DFT results

the reaction Ru(Me-amd)2* + O* → Ru(Me-amd)* + CH3NC(CH3)(O)NCH3* on Ru(10-11), Me-amd: N,N'-dimethylacetamidinate / RPBE//rev-vdW-DF2 (remark: this method puts whole depositions too far uphill) / reaction energy at infinite separation of the adsorbed species: 1.13 eV
the reaction MoO(C2H5)F3* → MoO(C2H4)F3* + H* on Mo(110) / r²SCAN+rVV10//rev-vdW-DF2 (remark: this method puts whole depositions too far uphill) / reaction energy at infinite separation of the adsorbed species: -0.79 eV